Computed values

amorphous Ge₀.₀₅P₀.₁₅Te₀.₄₅S₀.₃₅ was studied in r2SCAN+rVV10 (remark: a learned potential made the glass; the alloy has partly unmixed; its conductivities tend to be high), where its glass-limit thermal conductivity at 300 K from Cahill's formula equals 0.27 W/m-K, its glass-limit thermal conductivity from Cahill's formula for T ≫ Θ_D equals 0.28 W/m-K, its longitudinal speed of sound equals 2.34 km s⁻¹ and its transverse sound velocity equals 1.26 km s⁻¹.